First-principles data

| compound | system | theory | remark | result |
|---|---|---|---|---|
| unpassivated a-HfO2 slab without adsorbates | tricarbonyl(trimethylenemethane)ruthenium adsorbed on a full inhibitor layer of aniline (bound by aniline → C6H6N* + H*; 1.7 per nm²), 1.19 nm² of surface per supercell | transition-state theory on ωB97M-V//r2SCAN+rVV10 | not checked against measurements; one patch of a glass that a learned potential made; with estimated vibrations | Arrhenius activation energy of molecular desorption at 250 °C 0.72 eV; log10 of the rate coefficient for molecular desorption in s⁻¹ at 150 °C 8.9; log10 of the rate coefficient for molecular desorption in s⁻¹ at 250 °C 10.6; log10 of the rate coefficient for molecular desorption in s⁻¹ at 350 °C 11.7 |
| bare molybdenum(110) | Mo(CO)6 adsorbed on a full inhibitor layer of acetic acid (bound by AcOH → C2H3O* + O* + ½ H2; 3.9 per nm²), 1.54 nm² of surface per supercell | optB88-vdW//r2SCAN+rVV10 | not checked against measurements | adsorption energy for molecular (undissociated) adsorption, negative if favorable -0.69 eV |
| OH-terminated a-WO3 (4.1 OH/nm²) as a model for tungsten native oxide | MoCl5 adsorbed on a full inhibitor layer of acetic acid (bound by AcOH + OH* → C2H3O2* + H2O; 3.4 per nm²), 1.46 nm² of surface per supercell | transition-state theory on rev-vdW-DF2//r2SCAN+rVV10 | not checked against measurements; one patch of a glass that a learned potential made; with estimated vibrations | Arrhenius activation energy of molecular desorption at 400 °C 0.85 eV; log10 of the rate coefficient for molecular desorption in s⁻¹ at 250 °C 10.0; log10 of the rate coefficient for molecular desorption in s⁻¹ at 400 °C 11.9; log10 of the rate coefficient for molecular desorption in s⁻¹ at 550 °C 13.0 |
| bare CoSi2(111) slab with a Si-Co-Si top trilayer | reaction Hf(NMe2)4 → Hf(NMe2)3* + NMe2* (Hf(NMe2)4 = tetrakis(dimethylamido)hafnium) at a full inhibitor layer of butanethiol (bound by BuSH → C4H9S* + H*; 3.6 per nm²), less one molecule per cell,, 1.10 nm² of surface per supercell | rev-vdW-DF2//r2SCAN+rVV10 | not checked against measurements; an unconfirmed saddle | transition-state energy relative to the separated reactants 0.64 eV; transition-state energy relative to the adsorbed state 1.63 eV; transition-state destabilization by the inhibitor (positive if raised), inhibited minus uninhibited surface at their respective best sites 3.24 eV |
| clean (100) surface of TiN | reaction ZrCp(NMe2)3 → C11H22N3Zr* + H* (by C-H scission, with the H going to the surface's N; ZrCp(NMe2)3 = (cyclopentadienyl)tris(dimethylamido)zirconium), supercell area 1.16 nm², p_gas = 10 Pa | transition-state theory on rev-vdW-DF2//r2SCAN+rVV10 | this method missed its lab check on sticking probabilities; crowded by its periodic images; with estimated vibrations | log10 k_fwd (k_fwd in s⁻¹, adsorbed reactant) at 250 °C 1.0 |
| amorphous SiO2 with 4.1 OH per nm², carrying the product of O-H* + Mo(MeCp)(CO)2(NO) → O-Mo(CO)2(NO)* + MeCpH | reaction Mo(CO)2(NO)* + H2 → MoH(CO)2(NO)* + H* (with that H on an atom that held the fragment), 1.45 nm² of surface per supercell | optB88-vdW//r2SCAN+rVV10 | not checked against measurements; one patch of a glass that a learned potential made; the slab has a lower form | transition-state energy relative to the adsorbed state 1.04 eV; transition-state energy relative to the separated reactants 0.78 eV; reaction energy with the products still adsorbed, referenced to the separated reactants 0.64 eV |
| hydroxylated monoclinic ZrO2(-111), with 4.5 bridging OH per nm², carrying the product of O-H* + MoOCl4 → O-MoOCl3* + HCl | H2 adsorbed, supercell area 1.33 nm², p_gas = 10 Pa | transition-state theory on ωB97M-V//r2SCAN+rVV10 | not checked against measurements | log10 θ_mol,eq (fractional, non-reactive) at 250 °C -7.8 |
| bare tungsten(110) | bis(acetylacetonato)dioxomolybdenum adsorbed on a full inhibitor layer of (dimethylamino)trimethylsilane (bound by SiMe3(NMe2) → SiC5H14N* + ½ H2; 2.0 per nm²), less one molecule per cell,, 1.48 nm² of surface per supercell | optB88-vdW//r2SCAN+rVV10 | not checked against measurements | adsorption energy for molecular (undissociated) adsorption, negative if favorable -4.69 eV |
| clean C54-TiSi2(001) | reaction C5H7O2* + H2 → Hacac + H* at a full inhibitor layer of acetylacetone (enol) (bound by Hacac → C5H7O2* + H*; 2.6 per nm²), 1.57 nm² of surface per supercell | rev-vdW-DF2//r2SCAN+rVV10 | r2SCAN+rVV10 missed its lab check on layers' densities and losses; from a constrained structure, not a true saddle; the slab has a lower form | transition-state energy relative to the adsorbed state 1.01 eV; transition-state energy relative to the separated reactants 0.94 eV |
| bare ruthenium(0001) | reaction Hf(NMe2)4 → C8H23HfN4* + H* (by C-H scission; Hf(NMe2)4 = tetrakis(dimethylamido)hafnium) at a full inhibitor layer of 1,3-diisopropylimidazol-2-ylidene (bound by IiPr → C9H15N2* + ½ H2; 1.9 per nm²), 1.57 nm² of surface per supercell | r2SCAN+rVV10 | - | Bader charge of the reacting Ru atom at the transition state 0.01 e; Bader charge of the reacting C atom at the transition state 0.44 e; Bader charge of the reacting H atom at the transition state -0.18 e |
| a-MoO3 with 4.1 OH/nm² (Mo native oxide model) | tetrakis(dimethylamido)hafnium adsorbed on a full inhibitor layer of butylphosphonic acid (bound by BuPO3H2 + OH* → PC4H10O3* + H2O; 3.4 per nm²), supercell area 1.46 nm², p_gas = 10 Pa | transition-state theory on HSE06-D3(BJ)//r2SCAN+rVV10 | not checked against measurements; its electronic state is in doubt; one patch of a glass that a learned potential made; with estimated vibrations | log10 θ_mol,eq (fractional, non-reactive) at 250 °C -6.5 |
| amorphous Al2O3 with 7.2 OH per nm² | H2 adsorbed on a full inhibitor layer of butyl(dimethylamino)dimethylsilane (bound by SiMe2(nBu)(NMe2) + H* → SiC6H15* + C2H7N; 2.7 per nm²), 1.11 nm² cell | r2SCAN+rVV10 | one patch of a glass that a learned potential made; the slab has a lower form | nearest-neighbour distance from the molecule's H to surface Al 2.67 Å; sum of the Bader net atomic charges over the adsorbed molecule -0.01 e |
| Cu2O(100) with 5.6 bridging OH per nm² (a model of copper's native oxide), carrying the product of O-H* + CoCp2 → O-Co(C5H5)* + CpH | H2 adsorbed, supercell area 1.43 nm², p_gas = 10 Pa | transition-state theory on r2SCAN+rVV10 | not checked against measurements; a bond of the adsorbed molecule is much longer than in the gas; the precursor's own reaction is doubtful | log10 θ_mol,eq (fractional, non-reactive) at 250 °C -11.3 |
| a-Si3N4 surface at coverages of 4.3 nm⁻² for F and 4.3 nm⁻² for NH | reaction Ru(dmbd)(CO)3 → RuC9H10O3* (in which the surface's Si-N bond parts; Ru(dmbd)(CO)3 = tricarbonyl(2,3-dimethylbutadiene)ruthenium), 1.16 nm² of surface per supercell | rev-vdW-DF2//r2SCAN+rVV10 | r2SCAN+rVV10 missed its lab check on barriers; its edge-sharing tetrahedra may be unusually reactive; one patch of a glass that a learned potential made; the slab has a lower form | transition-state energy relative to the adsorbed state 1.95 eV; transition-state energy relative to the separated reactants 1.26 eV |
| OH-terminated amorphous Ta2O5 (4.7 OH nm⁻²) | dicarbonyl(methylcyclopentadienyl)(nitrosyl)molybdenum adsorbed, 1.27 nm² of surface per supercell | rev-vdW-DF2//r2SCAN+rVV10 | not checked against measurements; one patch of a glass that a learned potential made; the slab has a lower form | adsorption energy for molecular (undissociated) adsorption, negative if favorable -1.10 eV |
| bare Ru(0001) as against amorphous Al2O3 with 7.2 × 10¹⁴ OH/cm² | initial uptake of bis(2,4-dimethylpentadienyl)ruthenium with no inhibitor, p_precursor = 10 Pa | transition-state theory on r2SCAN+rVV10 (no better than guessing on published processes) | this method missed its lab check on sticking probabilities; first steps on ideal surfaces, not a film's selectivity; one patch of a glass that a learned potential made; the slab has a lower form; this approach missed its lab check on selectivity; uptake on Al2O3 may be too low; uptake on Ru(0001) may be too high | log10(R_Ru(0001)/R_Al2O3) for uptake at 150 °C 8.5; log10(R_Ru(0001)/R_Al2O3) for uptake at 250 °C 8.0; log10(R_Ru(0001)/R_Al2O3) for uptake at 350 °C 7.7 |
| hydroxylated (0001) surface of hexagonal La2O3 with 10.0 OH groups per nm² | tetrakis(dimethylamido)hafnium adsorbed, 1.20 nm² of surface per supercell | transition-state theory on HSE06-D3(BJ)//r2SCAN+rVV10 | not checked against measurements; includes a rearrangement of the surface; the slab has a lower form; the surface has many forms, and lower ones may exist | Arrhenius activation energy of molecular desorption at 250 °C 2.16 eV; log10 of the rate coefficient for molecular desorption in s⁻¹ at 150 °C -0.9; log10 of the rate coefficient for molecular desorption in s⁻¹ at 250 °C 4.0; log10 of the rate coefficient for molecular desorption in s⁻¹ at 350 °C 7.4; log10 of the rate coefficient for molecular desorption in s⁻¹ at 450 °C 9.8 |
| bare copper(111) | TiI4 adsorbed on a full inhibitor layer of butanethiol (bound by BuSH → C4H9S* + ½ H2; 6.1 per nm²), less one molecule per cell,, 1.48 nm² of surface per supercell | transition-state theory on optB88-vdW//r2SCAN+rVV10 | not checked against measurements; with estimated vibrations | Arrhenius activation energy of molecular desorption at 400 °C 0.90 eV; log10 of the rate coefficient for molecular desorption in s⁻¹ at 250 °C 8.6; log10 of the rate coefficient for molecular desorption in s⁻¹ at 400 °C 10.6; log10 of the rate coefficient for molecular desorption in s⁻¹ at 550 °C 11.8 |
| (2×1)-reconstructed Si(100) with each dimer capped by one OH and one H (OH groups all on the same side of the row) | MoCl5 adsorbed on a full inhibitor layer of (dimethylamino)trimethylsilane (bound by SiMe3(NMe2) + H* → SiC3H9* + C2H7N; 3.4 per nm²), less one molecule per cell,, supercell area 1.18 nm², p_gas = 10 Pa | transition-state theory on HSE06-D3(BJ)//r2SCAN+rVV10 | not checked against measurements; an electron may have moved between the precursor and the surface; its electronic state is in doubt; with estimated vibrations | log10 θ_mol,eq (fractional, non-reactive) at 400 °C -4.8 |
| wurtzite CoO(0001) with 5.7 bridging OH per nm² (a model of cobalt's native oxide), carrying the product of Ru(dmbd)(CO)3 → Ru(dmbd)(CO)2* + CO | reaction Ru(dmbd)(CO)2* + H2 → Ru(dmbd)(CO)2(H2) (which leaves the surface), supercell area 1.40 nm², p_gas = 10 Pa | transition-state theory on rev-vdW-DF2//r2SCAN+rVV10 | not checked against measurements; its electronic state is in doubt; other bonds change too; this method nearly closes the oxide's gap | Arrhenius-form activation energy for release of the gaseous product from the surface at 250 °C 0.81 eV; base-10 logarithm of the product desorption rate constant in s⁻¹ at 250 °C 10.3 |
| bare Pt(111) | H2 adsorbed on a full inhibitor layer of butanethiol (bound by BuSH → C4H9S* + ½ H2; 5.4 per nm²), 1.67 nm² cell | transition-state theory on rev-vdW-DF2//r2SCAN+rVV10 | r2SCAN+rVV10 missed its lab check on layers' densities and losses; the reference surface relaxed to a lower form | log10 of the rate coefficient for molecular desorption in s⁻¹ at 150 °C 11.4; log10 of the rate coefficient for molecular desorption in s⁻¹ at 250 °C 11.3; log10 of the rate coefficient for molecular desorption in s⁻¹ at 350 °C 11.3; log10 of the rate coefficient for molecular desorption in s⁻¹ at 450 °C 11.2 |
| disordered RuO2 layer on Ru(0001), with 3.8 OH per nm² (a model of ruthenium's native oxide), carrying the product of O-H* + RuO4 → O-RuO3(OH)* | H2 adsorbed, 1.57 nm² of surface per supercell | r2SCAN+rVV10 | not checked against measurements; one patch of a glass that a learned potential made; the reference surface relaxed to a lower form | adsorption energy for molecular (undissociated) adsorption, negative if favorable -0.14 eV |
| bare TaN(100) (cubic, distorted) | reaction BuSH → SBu* + H* (by S-H scission, on the surface's metal atoms; BuSH = butanethiol), supercell area 1.54 nm², p_gas = 10 Pa | transition-state theory on r2SCAN+rVV10 | this method missed its lab check on sticking probabilities; a structure isn't fully relaxed; its electronic state is in doubt; the ideal slab's distortion is peculiar to this cell | log kb (base 10, backward reaction, s⁻¹) at 250 °C -1.0 |